DFT results

Q: What does PBEsol+U give for Zn2ZrO4 in Imma?
A: The average electron effective mass is 0.33 m₀.

Experimentally, Nb (Im-3m) has a band gap of 0 eV (a metal, no gap).
Task: estimate the HSE06 result for Nb.
Answer: theoretical VBM–CBM gap 0.00 eV

Q: What does r²SCAN give for triclinic Al₂Ag₂Se₂TeS in P1 (pressure: 6 GPa)?
A: The atomic volume is 22.7 Å³ per atom.

Task: estimate the r²SCAN result for orthorhombic GaMoNbTi in Cmm2.
Answer: lattice parameter a 4.631 angstrom, b lattice parameter 4.632 angstrom, lattice constant c 6.018 angstrom, crystal density 7.884 g cm⁻³, mean NN distance 2.744 angstrom and average bond length from Ti to its 14 closest atoms 2.935 angstrom

Q: What does PBEsol+DMFT give for tetragonal Ru₂YGeAs in I4mm?
A: The largest long-lived d-shell local moment in the paramagnetic state is 0.081 μ_B, the largest instantaneous d-electron local moment is 1.454 μ_B and the m*/m_band is 1.083.

Task: estimate the HSE06 result for inverse Heusler Fe2CoSi in F-43m (+0.75% biaxial strain in the (001) plane).
Answer: atomic volume 11.2 Å³ per atom

Q: What does HSE06 give for trigonal Al₂InP₂As in P3m1 (under biaxial strain of +3% in the (10-10) plane)?
A: The theoretical VBM–CBM gap is 1.15 eV.

Task: estimate the MACE-MPA-0 (machine-learned potential) result for tetragonal SnRhSr in P4/nmm (uniaxial strain ∥ [110]: +2%).
Answer: elastic strain energy 1.595 meV atom⁻¹ and uniaxial normal stress (compression negative) 0.928 GPa